Simulation summary

compound, space group, case, method, remark, result
YAG (YAG), "Ia-3d, cubic", "Fe substituting for Al (Fe_Al), 24d Wyckoff site with 4 oxygen neighbors, average site–O distance 1.77 Å", DD-RSH-CAM, this method missed its lab check on levels, emission linewidth at 300 K for hole capture by the -1 charge state 0.79 eV
ordered Hf0.5Zr0.5O2, "P-1, triclinic", "Ag substituting for Hf (Ag_Hf), chemically ordered alloy", DD-RSH-CAM, -, emission linewidth at 300 K for hole capture by the -3 charge state 0.69 eV
ordered Mg0.75Cd0.25Te, "P-43m, cubic", "Sb substituting for Mg (Sb_Mg), chemically ordered alloy", HSE06, -, emission linewidth at 300 K for hole capture by the 0 charge state 0.49 eV
GaAl7N8, Cm, "Pd on Al's site, an ordered alloy, on the 2a site with 4 N neighbours at a mean 1.90 Å", HSE06, -, photoluminescence linewidth at 300 K for recombination of a conduction-band electron with the defect in charge state 0 0.53 eV
Al7 B1 N8, "Cm, monoclinic", "Cr substituting for B (Cr_B), chemically ordered alloy", DD-RSH-CAM, this method missed its lab check on levels, emission linewidth at 300 K for hole capture by the -1 charge state 0.68 eV
InAl3As4, P-43m, "Ta on In's site, an ordered alloy", DD-RSH-CAM, -, photoluminescence linewidth at 300 K for recombination of a conduction-band electron with the defect in charge state +1 0.21 eV
ordered In0.25Al0.75P, "P-43m, cubic", "B interstitial defect (B_i), chemically ordered alloy", DD-RSH-CAM, a lower state may be missing; a charge may not be stable; this method missed its lab check on levels, emission linewidth at 300 K for hole capture by the 0 charge state 0.24 eV